At the r2SCAN+rVV10 level, an inhibitor layer of diethyl disulfide (bound by Et2S2 → 2 C2H5S*) on bare Mo(110) surface (1.54 nm² surface unit cell, packing density 0.7 molecules/nm²) shows an average length of the S–Mo bonds anchoring the molecules to the surface of 2.58 Å, a mean qB of the largest adsorbed fragment of each molecule of -0.60 e and a dipole moment change per cell with respect to the uninhibited surface (positive end outward = positive) of 0.89 e Å.